DFT results

At the PET-OMat-S (machine-learned potential) level, Ti2Au (No. 139) shows a G_Hill of 50.92 GPa, an E_Hill of 134.8 GPa, a stiffness matrix element C11 of 188.5 GPa, a stiffness matrix element C12 of 70.03 GPa, a stiffness matrix element C13 of 117.3 GPa and a stiffness matrix element C33 of 171.2 GPa.
At the rVV10 level, TaPtSe3Te (No. 8) (-2.4% biaxial strain parallel to (100)) shows an E(ε) − E(0) of 9.983 meV per atom and an average in-plane stress (tensile positive) of -2.852 GPa.
According to PBEsol, TlSiP (No. 160) has a stiffness matrix element C44 of 29.50 GPa, a Voigt-Reuss-Hill Poisson ratio ν_VRH of 0.270, a polycrystalline longitudinal sound velocity of 4.276 km/s, a transverse acoustic velocity vT in polycrystalline form of 2.400 km/s and a θD^el of 274.3 K.
According to PBEsol, GaAl2As3 (No. 156) (+2.4% biaxial strain parallel to (11-20)) has a cell length a of 4.081 Å, a lattice constant c of 10.08 Å, a ρ of 4.055 g/cm^3, an average distance from each atom to its closest neighbor of 2.477 Å, a shortest center-to-vertex distance in the Ga coordination polyhedron of 2.480 Å and a longest center-to-vertex distance in the Ga coordination polyhedron of 2.509 Å.